Calculated properties

DFT-LDA predicts that ScB3N4 (No. 8) has a computed smallest direct gap of 0.178 eV.

vdW-DF predicts that Ta4NbW5 (No. 123) (remark: doubtful: it includes the strain energy of another functional's geometry) has a formation energy of -0.08 eV/atom.